First-principles data

At the PBEsol ΔSCF on r2SCAN+rVV10 geometries level, a C atom (in C3H8O2Ti; bonded to 3 H and C; one of 2 alike) of the adsorbed product of the step (O)2Ti(OiPr)2* + H2O → (O)2Ti(OH)(OiPr)* + iPrOH (earlier: Ti(OiPr)4 binds at O-H and loses OiPr as iPrOH, then the grafted group loses OiPr as iPrOH to another O-H) on OH-terminated anatase TiO$_{2}$(001) (4.7 terminal OH nm⁻²) (θ = 0.78 nm⁻²) (remark: its lab check passed, but had no case like this; the real surface's full reconstruction is left out; the product may have lower forms) shows a C 1s BE (vs. E$_{vac}$ of the adsorbate-free surface, one-point calibration to experiment) of 289.80 eV.
According to rev-vdW-DF2, adsorbed SiF$_{4}$ on Si-terminated NbSi$_{2}$(10-12) carrying 5.2 pre-adsorbed Cl per nm² (cell cross-section 1.53 nm^2) (remark: this method missed its lab check on clean surfaces) has a surface binding energy of the adsorbate, E$_{b}$ (negative if bound) of -0.24 eV and a change in E$_{ads}$ with respect to the pristine surface (positive = less strongly bound) of -0.02 eV.
According to transition-state theory with Eckart tunneling on PW6B95-D3(BJ)//ωB97X-D3(BJ), the gas-phase silylation reaction Sb(N(CH$_{3}$)$_{2}$)3 + SiH$_{4}$ → Sb(N(CH$_{3}$)$_{2}$)2(SiH$_{3}$) + HN(CH$_{3}$)$_{2}$ (remark: not checked against measurements) has a common logarithm of the high-pressure limiting rate coefficient in cm³ molecule⁻¹ s⁻¹ at 100 °C of -29.0, a common logarithm of the high-pressure limiting rate coefficient in cm³ molecule⁻¹ s⁻¹ at 200 °C of -25.5, a common logarithm of the high-pressure limiting rate coefficient in cm³ molecule⁻¹ s⁻¹ at 300 °C of -23.2 and a common logarithm of the high-pressure limiting rate coefficient in cm³ molecule⁻¹ s⁻¹ at 400 °C of -21.6.
According to LAK on r2SCAN geometries, an O atom (bonded to 1 In and 2 Ga; 2.66 Å from the defect) at an O vacancy holding two H (charge 0; as two H on metals; the missing O was bonded to 2 In and 1 Ga; nearest metals Ga at 2.0 Å, In at 2.0 Å, In at 2.2 Å, Ga at 3.2 Å and Ga at 3.4 Å) in amorphous indium gallium zinc oxide with an atomic ratio of In:Ga:Zn = 3:2:1 (remark: such values missed their lab check; a learned potential made the glass) has a C_Q (e²qQ/h) of ¹⁷O of 5.09 MHz.
At the ωB97M(2) with measured sublimation enthalpies and rev-vdW-DF2's formation energy of the solid level, the reaction Co(CO)$_{4}$(gas) + 6 SiH$_{2}$Cl$_{2}$(gas) ⟶ CoSi$_{2}$(solid) + 4 SiHCl$_{3}$(gas) + 4 CO(gas) + 4 H$_{2}$(gas) (remark: the same calculation in ωB97M-V missed its lab check) shows a ΔH_298K for the reaction of 1.02 eV.
At the HSE06 ΔSCF on r2SCAN+rVV10 geometries level, an F atom (in C5HF6O2; bonded to C; one of 6 alike) of reacted hexafluoroacetylacetone (enol) (split into C5HF6O2 (on Zn) and H (on O)) on adsorbate-free wurtzite-type ZnO(10-10) (θ = 0.75 nm⁻²) (remark: not checked against measurements; other products may be lower) shows a F 1s chemical shift relative to F bonded to C in gas-phase Hhfac, mean over 6 alike atoms of -1.40 eV.
According to PBEsol on HSE06 geometries, interstitial H (charge -1; 2.0 Å into the amorphous ZrO2 from the interface; nearest its centre are H at 0.0 Å, Zr at 2.0 Å and Zr at 2.0 Å) in a stack of amorphous ZrO2 on amorphous Al2O3 (remark: atoms' shifts narrowly missed their lab check; one small model of the interface) has an initial-state Zr 3d BE shift due to the defect for the atom with the lower of 2 distinct values 2.0 Å from its center of -0.26 eV, a defect-induced ΔE$_{B}$(Zr 3d) (initial state, one atom 2.0 Å from the defect center, higher of 2 distinct values there) of -0.10 eV, an initial-state O 1s binding-energy shift caused by the defect (one atom 2.3 Å from the defect's centre, the 4th highest in value of 4 sorts there) of -0.21 eV, an initial-state O 1s core-electron binding energy shift (ΔCEBE) induced by the defect on one atom lying 2.3 Å from its centre, the 3rd of 4 classes at that radius from highest to lowest value of -0.15 eV, a defect-induced ΔE$_{B}$(O 1s) (initial state, one atom 2.3 Å from the defect center, 2nd highest of 4 distinct values there) of -0.08 eV and an initial-state ΔBE(O 1s) due to the defect (single atom, highest ΔBE of 4 site types 2.3 Å from defect center) of 0.03 eV.
According to rev-vdW-DF2 on r2SCAN+rVV10 geometries, the reaction Hf-O + H2S → Hf-SH + H-O of one molecule with one Hf-O bond in amorphous HfSiO$_{4}$ network (single typical site: bond length 2.06 Å, Hf under attack with 6 O neighbors, departing O with 3 Hf neighbors and angles to the bond of 111° and 115°) (remark: barely checked against measurements; a learned potential made the glass; other bonds change too; probably about 0.2 eV too low, to judge by coupled cluster on molecules; the search is unsure in glasses with a metal; the attacked bond doesn't fully break) has a transition-state energy relative to the gas-phase molecule and pristine glass of 1.61 eV and an activation energy E$_{a}$ from the lowest-energy pre-reaction state at the bond of 0.67 eV.
At the PBEsol ΔSCF on r2SCAN+rVV10 geometries level, a Cl atom (bonded to 3 Rh of the surface; one of 2 alike) of the adsorbed product of the step WCl4* → WCl3* + Cl* (earlier: WCl5 dissociates at its bond to Cl) on pristine Rh(111) (θ = 1.01 nm⁻²) (remark: its lab check passed, but had no case like this; the product may have lower forms) shows a Cl 2p3/2 BE (vs. E$_{F}$, one-point calibration to experiment) of 198.67 eV.
At the r2SCAN+rVV10 level, a single Zn adatom at an A step (with a square microfacet) of Ag(111) shows a distance to the nearest Ag atom at the step's foot of 2.59 Å, a QTAIM charge at the foot of the step of 0.23 e and an absolute Hirshfeld spin moment at the foot of the step of 0.00 μB.
According to r2SCAN, AlSb (F-43m) with Mg on 6.25% of the Al sites (1.1×10²¹ cm⁻³) (periodic array of neutral dopants, at the undoped r2SCAN+rVV10 lattice, no spin-orbit coupling) (remark: the same calculation in HSE06 missed its lab check) has a plasma effective mass of holes (undoped host, rigid bands, same carrier density) of 0.443 m₀ and an unscreened Drude plasma frequency of the pure host with equivalent rigid-band hole doping of 1.83 eV.
According to HSE06 on r2SCAN geometries, a Zn atom (bonded to 4 O; 3.38 Å from the defect) at an O vacancy holding two H (charge +2; as one H on metal and a hydroxyl; the missing O was bonded to 2 Ga and 1 Zn; nearest metals Ga at 1.8 Å, Zn at 2.2 Å, Ga at 2.9 Å, Zn at 3.1 Å and Ga at 3.2 Å) in amorphous oxide of Ga and Zn in the atomic ratio 1:1 (remark: such values missed their lab check; a learned potential made the glass) has a ⁶⁷Zn quadrupole coupling C_Q (eQV_zz/h) of -14.2 MHz.